{"formula": "ordered Si0.5Ge0.5O2", "sg": "I41/a", "xc": "HSE06+D3(BJ)", "cell volume per atom [A^3/atom]": 10.9}
{"formula": "CuTe2S", "sg": "Cm", "xc": "rVV10", "cell volume per atom [A^3/atom]": 25.3}
{"formula": "Sc2Zn2AsSbO2", "sg": "P4mm", "xc": "r2SCAN+rVV10", "cell volume per atom [A^3/atom]": 16.4}
{"formula": "Hf2ZrS4Se2", "sg": "P3m1", "xc": "HSE06+D3(BJ)", "cell volume per atom [A^3/atom]": 21.9}
{"formula": "Mg2AuIn", "sg": "Fm-3m", "xc": "r2SCAN meta-GGA", "cell volume per atom [A^3/atom]": 19.6}
{"formula": "Sc4C2SbAs", "sg": "P-6m2", "xc": "GGA-PBEsol", "cell volume per atom [A^3/atom]": 16.7}
{"formula": "InAl7N5P3", "sg": "Pm", "xc": "DFT-LDA", "cell volume per atom [A^3/atom]": 13.9}
{"formula": "BaPt4In", "sg": "F-43m", "xc": "r2SCAN+SOC", "cell volume per atom [A^3/atom]": 19.7}
{"formula": "InAlO3", "sg": "R-3", "xc": "r2SCAN+D3(BJ)-ATM", "cell volume per atom [A^3/atom]": 10.4}
{"formula": "zinc-blende MgSe", "sg": "F-43m", "xc": "GGA-PBEsol", "cell volume per atom [A^3/atom]": 26.1}
{"formula": "BiSbTe3", "sg": "C2/m", "xc": "MACE-MPA-0+D3(BJ) (machine-learned potential)", "cell volume per atom [A^3/atom]": 33.5}
{"formula": "CoPt7Ge2", "sg": "Cm", "xc": "GGA-PBEsol", "cell volume per atom [A^3/atom]": 15.5}
{"formula": "ordered GaTe0.5S0.5", "sg": "P63mc", "case": "+0.8% biaxial strain parallel to (0001)", "xc": "DFT-LDA", "cell volume per atom [A^3/atom]": 25.0}
{"formula": "TiAuZnSn", "sg": "Pmmm", "xc": "r2SCAN+SOC", "cell volume per atom [A^3/atom]": 17.3}
{"formula": "Cr2Mn", "sg": "Cmcm", "xc": "HSE06 hybrid DFT", "cell volume per atom [A^3/atom]": 10.9}
{"formula": "YAl2 (yttrium dialuminide)", "sg": "P6/mmm", "case": "-2% biaxial strain parallel to (0001)", "xc": "MACE-MPA-0 (machine-learned potential)", "cell volume per atom [A^3/atom]": 20.4}